Calculated properties

cobalt aluminum silicide Co$_3$AlSi$_5$ [C2/c], (110) facet, 9.7 Å film by r²SCAN+rVV10 (remark: doubtful: it includes the strain energy of another functional's geometry) -> γ$_{surf}$ 2.5 J/m2
intermetallic PtSn$_2$ [P2$_1$/c], (001) facet, 12.0 Å film by PBEsol -> γ$_{surf}$ 0.8 J/m2
intermetallic ScPtAgZn [F$\bar{4}$3m], (110) facet, 4.5 Å film by PBEsol -> γ$_{surf}$ 1.2 J/m2
CdZn2Se3 [P31m], (10-10) surface, 18.4 Å film by PET-OMAD-S (machine-learned potential) -> γ$_{surf}$ 0.3 J/m2
lead tin telluride PbSnTe$_2$ [R$\bar{3}$m], (11$\bar{2}$0) facet, 11.2 Å film by HSE06 (remark: doubtful: it includes the strain energy of another functional's geometry) -> γ$_{surf}$ 0.3 J/m2
ζ-Fe2N-type CV$_2$, (110) facet, 10.6 Å film by r²SCAN -> γ$_{surf}$ 3.3 J/m2
trigonal KLi2LuSb2(11-20) [P-3m1, trigonal], film 4.6 angstroms in thickness by PBEsol -> γ$_{surf}$ 0.6 J/m2
intermetallic FePt$_3$Ni$_4$ [Immm], (010) facet, 3.7 Å film by PBEsol -> γ$_{surf}$ 2.5 J/m2
intermetallic Mg$_4$NiAu$_2$ [R$\bar{3}$m], (10$\bar{1}$0) facet, 6.4 Å film by HSE06 (remark: doubtful: it includes the strain energy of another functional's geometry) -> γ$_{surf}$ 1.1 J/m2
KCN [Pmmn], (001) surface, 21.1 Å film by r²SCAN -> γ$_{surf}$ 0.3 J/m2
Rb$_2$PdCl$_3$I [Amm2], (110) facet, 8.2 Å film by WC (remark: doubtful: it includes the strain energy of another functional's geometry) -> γ$_{surf}$ 0.1 J/m2
AuCu3In [Imma], (001) surface, 6.4 Å film by HSE06 (remark: doubtful: it includes the strain energy of another functional's geometry) -> γ$_{surf}$ 1.1 J/m2
intermetallic Zr$_2$Ag$_3$ [I4/mmm], (110) facet, 4.7 Å film by LDA (remark: doubtful: it includes the strain energy of another functional's geometry) -> γ$_{surf}$ 1.6 J/m2
cubic zinc peroxide, (001) facet, 9.8 Å film by r²SCAN -> γ$_{surf}$ 0.8 J/m2
HgSnS [P3m1], (11-20) surface, 5.9 Å film by r²SCAN (remark: doubtful: the reference from which the result counts may be unsound) -> γ$_{surf}$ 0.2 J/m2
intermetallic Y$_2$RuNi [P4/mmm], (110) facet, 11.9 Å film by PBEsol -> γ$_{surf}$ 1.5 J/m2